Calculated properties

A neutral Ba vacancy (site 2 of 2) in RbKBa6 (P-6m2) (24-atom cell, from the pure elements) was studied in PBEsol, where its defect formation enthalpy ΔH_f equals 0.80 eV. the half-Heusler SnAuSc (110) surface (F4̄3m) (9.1 Å slab) was studied in PBE, where its WF equals 4.10 eV. A (112̄0) slab of Co-Fe compound CoFe (R3̄m) (8.9 Å slab) was studied in PBE, where its electronic DOS in a window of about ±0.2 eV centered on the Fermi energy equals 1.207 states/eV per atom, its degree of spin polarisation around E_F equals -69.54 % and its maximum site-projected spin moment equals 2.940 μ_B. Within HSE03, a 2D slab of GaS (gallium sulfide) is found to have a calculated E_gap of 3.05 eV.